* Hf4PdZn (Cmmm, No. 65): r²SCAN Hf 5d PDOS per atom integrated over occupied states 3.1, EF-referenced center of mass of the occupied Hf 5d partial DOS -1.90 eV, Pd 4d PDOS per atom integrated over occupied states 9.2, EF-referenced center of mass of the occupied Pd 4d partial DOS -3.76 eV, Zn 3d PDOS per atom integrated over occupied states 9.9, EF-referenced center of mass of the occupied Zn 3d partial DOS -7.52 eV
* W3Mo4Cr (P4/mmm, No. 123): r²SCAN average Bader charge of W -0.09 e, average Bader charge of Mo 0.01 e, average Bader charge of Cr 0.24 e
* LaNdAl2O6 (Imm2, No. 44): r²SCAN V/N 10.8 Å³/atom
* CuScW2O8 (C2/c, No. 15): r²SCAN average Bader charge of Cu 0.99 e, average Bader charge of Sc 2.17 e, average Bader charge of W 3.06 e, average Bader charge of O -1.16 e